transition-state theory on HSE06-D3(BJ)//r2SCAN+rVV10 run on silicon (100)-(2×1) surface, dimer dangling bonds each saturated by one H, reaction Si-H* + Ni(iPr-amd)2 → Si-Ni(iPr-amd)* + HiPr-amd (ligand exchange on a hydrogen-ended surface; iPr-amd = N,N'-diisopropylacetamidinato), periodic surface cell, 1.18 nm² (remark: not checked against measurements; a lower path may exist; a spin crossing wasn't calculated; crowded by its periodic images) finished: log10 of the rate constant of crossing the barrier in s⁻¹ (from the adsorbed state, 100 °C) = 4.0, log10 of the rate constant of crossing the barrier in s⁻¹ (from the adsorbed state, 200 °C) = 5.9, log10 of the rate constant of crossing the barrier in s⁻¹ (from the adsorbed state, 300 °C) = 7.2, log10 of the rate constant of crossing the barrier in s⁻¹ (from the adsorbed state, 400 °C) = 8.0
transition-state theory on HSE06-D3(BJ)//r2SCAN+rVV10 with a ωB97M-V cluster correction run on α-cristobalite SiO2(101) with 4.9 single silanols per nm², reaction O-H* + SnI4 → O-SnI3* + HI (first ligand exchange), 1.63 nm² cell (remark: r2SCAN+rVV10 missed its lab check on barriers) finished: log10 of the rate constant of crossing the barrier in s⁻¹ (from the adsorbed state, 300 °C) = 0.2, log10 of the rate constant of crossing the barrier in s⁻¹ (from the adsorbed state, 400 °C) = 1.8
transition-state theory on ωB97M-V//r2SCAN+rVV10 run on amorphous AlF3, ligand transfer F* + Hacac → acac* + HF, which hands acac to a top Al atom (originally bonded to 5 F), 1.39 nm² cell (remark: r2SCAN+rVV10 missed its lab check on barriers; a higher saddle may lie on the way; a lower path may exist; one site of one small amorphous model; the barrier may be largely the molecule's release from another site; the products lie above the transition state) finished: log10 of the rate constant of crossing the barrier in s⁻¹ (from the adsorbed state, 150 °C) = -5.5, log10 of the rate constant of crossing the barrier in s⁻¹ (from the adsorbed state, 250 °C) = -1.8, log10 of the rate constant of crossing the barrier in s⁻¹ (from the adsorbed state, 350 °C) = 0.6
transition-state theory on HSE06-D3(BJ)//r2SCAN+rVV10 run on otherwise adsorbate-free GaP(001)-2×4 with cation–anion mixed dimers, reaction C2H5* + H* → C2H6(g) (recombinative desorption) at the two atoms of one dimer (Ga-C2H5 and P-H), slab area 2.36 nm² per cell (remark: r2SCAN+rVV10 missed its lab check on barriers; a higher saddle may lie on the way; the surface rearranged as it relaxed) finished: log10 of the rate constant of crossing the barrier in s⁻¹ (400 °C) = 1.3, log10 of the rate constant of crossing the barrier in s⁻¹ (550 °C) = 3.4, log10 of the rate constant of crossing the barrier in s⁻¹ (700 °C) = 4.9
transition-state theory on ωB97M-V//r2SCAN+rVV10 run on hydroxylated α-Al₂O₃(0001) surface bearing 5.1 terminal and 5.1 bridging OH per nm², reaction O-H* + SiH3(NiPr2) → O-SiH3* + HNiPr2 (first ligand exchange), periodic surface cell, 1.37 nm² (remark: r2SCAN+rVV10 missed its lab check on barriers) finished: log10 of the rate constant of crossing the barrier in s⁻¹ (from the adsorbed state, 100 °C) = 1.9, log10 of the rate constant of crossing the barrier in s⁻¹ (from the adsorbed state, 200 °C) = 4.2, log10 of the rate constant of crossing the barrier in s⁻¹ (from the adsorbed state, 300 °C) = 5.7, log10 of the rate constant of crossing the barrier in s⁻¹ (from the adsorbed state, 400 °C) = 6.7
transition-state theory on ωB97M-V//r2SCAN+rVV10 run on clean ZnO(101̄0) (wurtzite), reaction WF5* → WF4* + F* (further dissociation; following WF6 → WF5* + F*; the grafted W is bonded to one O of the surface), periodic surface cell, 1.34 nm² (remark: not checked against measurements) finished: log10 of the rate constant of crossing the barrier in s⁻¹ (from an intermediate, 100 °C) = 6.4, log10 of the rate constant of crossing the barrier in s⁻¹ (from an intermediate, 200 °C) = 7.9, log10 of the rate constant of crossing the barrier in s⁻¹ (from an intermediate, 300 °C) = 8.9, log10 of the rate constant of crossing the barrier in s⁻¹ (from an intermediate, 400 °C) = 9.6
transition-state theory on rev-vdW-DF2//r2SCAN+rVV10 run on AlN(101̄0) with NH₂ and H coadsorbed on all surface Al and N sites, respectively (one per site), reaction N-AlMeCl* + NH2 → N-AlMe(NH2)* + Cl (ligand's substitution by a radical; following N-H* + AlMe2Cl → N-AlMeCl* + CH4; the grafted Al is bonded to one N and one NH2 of the surface), slab area 0.93 nm² per cell (remark: not checked against measurements; the products lie above the transition state) finished: log10 of the rate constant of crossing the barrier in s⁻¹ (from the adsorbed state, 300 °C) = 5.6, log10 of the rate constant of crossing the barrier in s⁻¹ (from the adsorbed state, 400 °C) = 6.2
transition-state theory on rev-vdW-DF2//r2SCAN+rVV10 run on bare InP (110) surface, reaction H2S(g) → SH* + H* (dissociative adsorption; SH goes to the In atom and H to the P atom) at two top atoms that face each other across a trough (bare In and bare P), slab area 1.47 nm² per cell (remark: r2SCAN+rVV10 missed its lab check on barriers) finished: log10 of the rate constant of crossing the barrier in s⁻¹ (from the adsorbed state, 400 °C) = 11.8, log10 of the rate constant of crossing the barrier in s⁻¹ (from the adsorbed state, 550 °C) = 12.0, log10 of the rate constant of crossing the barrier in s⁻¹ (from the adsorbed state, 700 °C) = 12.1
transition-state theory on HSE06-D3(BJ)//r2SCAN+rVV10 run on Ge(001) 2×1 surface without co-adsorbates, reaction SbH* → Sb* + H* (decomposition of an adsorbed fragment; the group's H moves to a surface Ge atom that is two bonds from its site) bridging the two atoms of one dimer (Ge and Ge), periodic surface cell, 2.56 nm² (remark: r2SCAN+rVV10 missed its lab check on barriers) finished: log10 of the rate constant of crossing the barrier in s⁻¹ (300 °C) = 5.3, log10 of the rate constant of crossing the barrier in s⁻¹ (400 °C) = 6.4, log10 of the rate constant of crossing the barrier in s⁻¹ (500 °C) = 7.2
transition-state theory on r2SCAN+rVV10 run on bare monoclinic ZrO2(-111), etch step Br2(g) → Br (on 1 O) + Br (on 1 Zr) (Br2 breaking its Br-Br bond), 1.33 nm² cell (remark: not checked against measurements; a lower path may exist) finished: log10 of the rate constant of crossing the barrier in s⁻¹ (from the adsorbed state, 25 °C) = 7.4, log10 of the rate constant of crossing the barrier in s⁻¹ (from the adsorbed state, 250 °C) = 9.5, log10 of the rate constant of crossing the barrier in s⁻¹ (from the adsorbed state, 600 °C) = 10.6
transition-state theory on r2SCAN+rVV10 run on Si₀.₅Ge₀.₅(100) with coadsorbed OH (on every dimer Si) and H (on every dimer Ge) in an alternating-side pattern along the row, etch step (*GeH)(*Si)2Si(OH) + H2O(g) + H2O(g) → (*Si)2Si(OH)2 + *GeH2 + H2O(g) (H2O breaking the Si-Ge dimer bond, with a second H2O as the proton's relay), Si site, nearest neighbors before the step: O 1.66 Å, Si 2.35 Å, Si 2.36 Å, Ge 2.47 Å, bond broken: 2.47 Å, cell area: 1.22 nm² (remark: this method missed its lab check on barriers; one random arrangement of the alloy) finished: log10 of the rate constant of crossing the barrier in s⁻¹ (from the adsorbed state, 25 °C) = -6.5, log10 of the rate constant of crossing the barrier in s⁻¹ (from the adsorbed state, 250 °C) = 1.0, log10 of the rate constant of crossing the barrier in s⁻¹ (from the adsorbed state, 600 °C) = 4.8
transition-state theory on RPBE//r2SCAN+rVV10 run on adsorbate-free Ag(111), reaction MoCl5 → MoCl4* + Cl* (dissociative adsorption), periodic surface cell, 1.15 nm² (remark: r2SCAN+rVV10 missed its lab check on barriers) finished: log10 of the rate constant of crossing the barrier in s⁻¹ (from the adsorbed state, 100 °C) = 8.6, log10 of the rate constant of crossing the barrier in s⁻¹ (from the adsorbed state, 200 °C) = 9.5, log10 of the rate constant of crossing the barrier in s⁻¹ (from the adsorbed state, 300 °C) = 10.1, log10 of the rate constant of crossing the barrier in s⁻¹ (from the adsorbed state, 400 °C) = 10.5
transition-state theory on RPBE//r2SCAN+rVV10 run on bare TiN(100), reaction NH3 → NH2* + H* (dissociative adsorption), 1.16 nm² cell (remark: r2SCAN+rVV10 missed its lab check on barriers; its electronic state is in doubt) finished: log10 of the rate constant of crossing the barrier in s⁻¹ (from the adsorbed state, 400 °C) = 4.8
transition-state theory on rev-vdW-DF2//r2SCAN+rVV10 run on β-Si3N4(0001) with 6.0 NH2 and 6.0 NH per nm², etch step (*N)2(*NH)SiF + HF(g) + H2O(g) → (*N)2SiF2···*NH2 + H2O(g) (HF adding across the Si-N back bond (to *NH), with H2O as the proton's relay), 1.50 nm² cell (remark: r2SCAN+rVV10 missed its lab check on barriers; a lower path may exist) finished: log10 of the rate constant of crossing the barrier in s⁻¹ (from the adsorbed state, 25 °C) = -9.9, log10 of the rate constant of crossing the barrier in s⁻¹ (from the adsorbed state, 250 °C) = -0.4, log10 of the rate constant of crossing the barrier in s⁻¹ (from the adsorbed state, 600 °C) = 4.7
transition-state theory on RPBE//r2SCAN+rVV10 run on otherwise clean GaAs(110), reaction CH3* + H* → CH4(g) (recombinative desorption) at two bonded surface atoms (Ga-CH3 and P-H), 1.35 nm² cell (remark: r2SCAN+rVV10 missed its lab check on barriers; a higher saddle may lie on the way) finished: log10 of the rate constant of crossing the barrier in s⁻¹ (400 °C) = 0.1, log10 of the rate constant of crossing the barrier in s⁻¹ (550 °C) = 2.5, log10 of the rate constant of crossing the barrier in s⁻¹ (700 °C) = 4.2
transition-state theory on RPBE//r2SCAN+rVV10 run on amorphous InGaZnO4 with 6.9 OH per nm², reaction O-H* + ZrCl4 → O-ZrCl3* + HCl (first ligand exchange), 1.16 nm² cell (remark: r2SCAN+rVV10 missed its lab check on barriers; a higher saddle may lie on the way; one patch of a glass that a learned potential made; other bonds change too) finished: log10 of the rate constant of crossing the barrier in s⁻¹ (from the adsorbed state, 100 °C) = 2.0, log10 of the rate constant of crossing the barrier in s⁻¹ (from the adsorbed state, 200 °C) = 4.4, log10 of the rate constant of crossing the barrier in s⁻¹ (from the adsorbed state, 300 °C) = 5.9, log10 of the rate constant of crossing the barrier in s⁻¹ (from the adsorbed state, 400 °C) = 7.0